Calculations on MoPt [Pmma] (+0.5% uniaxial strain along [001]) with r²SCAN yield a computed band gap of 0.00 eV.
Calculations on Al6P3AsSb2 [P3m1] (+1% uniaxial strain along [0001], other dimensions held) with HSE yield a computed band gap of 0.82 eV.
With GGA-PBEsol, we obtain for CdIn2LaZn [I-4m2, tetragonal] a computed band gap of 0.00 eV.
Calculations on CdZnTe$_{2}$ [R3m] (shear strain of +4.5% between the [1$\bar{1}$00] and [0001] directions) with GGA-PBEsol yield a computed band gap of 0.67 eV.
Calculations on Ga$_{3}$Al$_{2}$As$_{4}$Sb [R3m] (at the lattice parameters of Ga$_{3}$Al$_{2}$P$_{4}$Sb) with HSE yield a computed band gap of 0.89 eV.
With B3LYP, we obtain for Pb$_{3}$SnSe$_{2}$Te$_{2}$ [R3m] a computed band gap of 1.09 eV.
Calculations on half-Heusler TaRuSb (+3.6% strain applied along the [001] axis) with DD-RSH-CAM yield a computed band gap of 0.97 eV.
With optB88-vdW, we obtain for Cu$_{2}$ZnHfSe$_{4}$ [I$\bar{4}$2m] a computed band gap of 0.92 eV.